DFT results

Crystal	Case	Theory	Remark	Energy relative to the bulk rutile (P42/mnm) phase and free H2O at 0 K [meV per cation]	Energy of the crystal that it was cut from relative to the bulk rutile (P42/mnm) phase [meV per cation]
freestanding (110)-oriented film of TiO2 in the α-PbO2 structure (Pbcn, 4 cation layers thick)	indexed on a 4.5 × 5.5 × 4.9 Å cell, with 2 H2O taken up on each face per 35 Å² cell	r²SCAN+rVV10	not checked against measurements; these methods wrongly put other TiO2 phases below rutile	-43.9	-26.6